Formula; Space group; System; Method; Remark; Electron effective mass [mₑ]
Bi₂Sr₂Ba; P-3m1, trigonal; -; LDA; -; 0.38
Be₂SrP₂; I4/mmm, tetragonal; -; GGA-PBEsol; -; 0.37
NaSr4Ta3O12; Im-3m; -; r2SCAN+rVV10; -; 0.75
GaZnMgPN₄; Pc, monoclinic; -; HSE; -; 0.33
Zr₄I₄Br₃Cl; P1, triclinic; -; rVV10; doubtful; 0.83
LiCsSeO₄; F-43m, cubic; -; r2SCAN+rVV10; -; 0.61
GaTlO₂; Ima2, orthorhombic; -; GGA-PBEsol; -; 0.47
SnZnTl₂S₄; C2, monoclinic; -; GGA-PBEsol; -; 0.51
Sr2Cu2SSeF2; P4mm; -; HSE; -; 0.31
IrAgCs₂Cl₆; Fm-3m, cubic; -; r2SCAN+SOC; -; 0.44
Pb₂MgSSe₂; P3m1, trigonal; -; r²SCAN; -; 0.27
CuTeSeCl; P2₁/c, monoclinic; -; r2SCAN+D3(BJ); doubtful; 0.83
AlAsSiS; P3m1, trigonal; 2D slab, N = 3 layers; r2SCAN+D3(BJ); -; 0.69
BiSeI; Pnma; -; WC; -; 0.30
In₆P₂As₃Sb; Pmm2, orthorhombic; -; LAK; -; 0.05
Ag3AuAl4S2Te6; P1; -; HSE; -; 0.16
MoZnN₂; P6₃/mmc, hexagonal; -; SG4; doubtful: the gap is so narrow that the bands may be inverted; 0.51
InAlSc₄N₆; Cmmm, orthorhombic; -; HSE; -; 0.31
LiLuTe2; P-3m1; -; r2SCAN+D3(BJ)-ATM; -; 0.47
BiBaS₂F; P4/nmm, tetragonal; -; HSE; -; 0.19
LiSr4Bi3O12; Im-3m; -; GGA-PBEsol; -; 0.29
SrS₂O₆; R3, rhombohedral; -; rVV10; doubtful: two programs disagree under rVV10; 1.99
Mg4HgPbSe4Te2; Cm; -; EV93; doubtful; 0.29
SnO; Pca2₁, orthorhombic; 2D slab, layer number N = 1; EV93; -; 0.75